First-principles data

With r2SCAN, we obtain for dissolved Sb in RuAl (Pm-3m) (rich limits set by the pure elements or spontaneous vacancies, ignoring other compounds) (remark: this method missed its lab check; this route is in doubt) a Ru-rich equilibrium activation enthalpy of diffusion via V_Al, with its most stable site as the zero of energy of 5.68 eV and an equilibrium Ea for Al-vacancy-assisted diffusion from the ground-state site, Al-rich of 8.06 eV.
With RPBE on r²SCAN geometries, we obtain for dissolved V in AuAl2 (Fm-3m) (rich limits set by the pure elements or spontaneous vacancies, ignoring other compounds) (remark: the same calculation in r2SCAN missed its lab check) an Au-rich equilibrium activation enthalpy of diffusion via V_Al, with its most stable site as the zero of energy of 1.59 eV and an equilibrium Ea for Al-vacancy-assisted diffusion from the ground-state site, Al-rich of 2.22 eV.